| formula | symmetry | case | method | remark | result |
|---|---|---|---|---|---|
| TiO2 | Pnma, No. 62 | +3% biaxial (001) strain at constant perpendicular cell length | PBE | - | mean distance to the nearest neighbour 1.896 Å; shortest distance from Ti to its first shell of neighbours 1.846 Å; longest distance from Ti to its first shell of neighbours 2.004 Å |
| HfWO5 | I4mm, No. 107 | at p = 9 GPa | PBEsol | doubtful | hole mass (harmonic mean over directions) 1.531 m_e |
| L11 NiCu | R-3m, No. 166 | at p = 1.5 GPa | PBEsol | - | lowest optical phonon at the zone centre (negative if imaginary) 139.8 cm⁻¹ |
| TaNbW2Mo2 | Amm2, No. 38 | (100)-plane biaxial strain: -0.8% | MACE-MPA-0 (machine-learned potential) | - | volume 16.4 Å³ per atom |
| VTaO4 | Cmmm, No. 65 | at p = 15 GPa | PBEsol | - | lattice constant a 6.439 Å; lattice constant b 6.514 Å; lattice constant c 2.943 Å; density 7.962 g/cm³; mean distance to the nearest neighbour 1.939 Å; shortest distance from Ta to its first shell of neighbours 1.953 Å |
| Pt3Ni5Si4 | P3m1, No. 156 | +2.25% biaxial (10-10) strain at constant perpendicular cell length | PBEsol | - | mean distance to the nearest neighbour 2.346 Å; shortest distance from Si to its first shell of neighbours 2.257 Å; longest distance from Si to its first shell of neighbours 3.097 Å |
| hexagonal La2O3 | - | +2.25% biaxial (0001) strain at constant perpendicular cell length | PBE+D3(BJ) | - | energy relative to the unstrained cell 16.27 meV/atom; mean in-plane stress, positive in tension 6.616 GPa |
| Ti | Im-3m, No. 229 | - | PBEsol | - | density of states within about 0.2 eV of the Fermi level 2.167 states/eV per atom; mean Fermi velocity 3.102 10⁵ m/s; energy relative to the hcp structure 104.2 meV/atom |
| AgHgPS3 | Cc | - | r2SCAN | - | hole mass (harmonic mean over directions) 1.367 m_e |
| MnFePdCo | P4mm, No. 99 | - | PBEsol | - | magnetic moment 2.11 μB per atom |
| HfFe2 | Fd-3m, No. 227 | - | PBE | - | density of states within about 0.2 eV of the Fermi level 0.754 states/eV per atom; spin polarisation near the Fermi level -1.84 %; largest spin moment on one atom 1.798 μB |
| ordered W0.5Mo0.5O3 | P2_1/m, No. 11 | +3% biaxial (001) strain at constant perpendicular cell length | HSE06@PBE | - | theoretical smallest direct gap 1.709 eV |
| ReRu | R-3m | - | SevenNet-l3i5 (machine-learned potential) | - | volume 14.5 Å³ per atom |
| La2PN | P4/mmm, No. 123 | - | PBEsol | - | theoretical band gap 0.00 eV |
| NaP2SbSe6 | C2, No. 5 | - | r²SCAN+rVV10 | - | electron effective mass 0.68 electron masses |
| HgPbSSe | Pmm2, No. 25 | - | PBE | doubtful | electron effective mass 0.25 electron masses |